{"formula": "monoclinic GeLi4S6Si", "sg": "Cm, No. 8", "case": "-1.5% isotropic strain within the (001) plane", "xc": "LDA", "calculated smallest direct gap [eV]": 1.172}